Calculated properties

When TlAu3O2 (P-3m1) is calculated with PBEsol (remark: without LO-TO splitting), the maximum zone-center phonon frequency (no LO-TO splitting) is 550 1/cm.